First-principles data

With PET-OMat-S (machine-learned potential), we obtain for BaTiPCl (space group R3m) (remark: without LO-TO splitting) a maximum zone-center phonon frequency (no LO-TO splitting) of 304 cm-1.
With PBE+D4, we obtain for La2SSe2 (space group #187) (remark: without LO-TO splitting) a maximum zone-center phonon frequency (no LO-TO splitting) of 326 cm-1.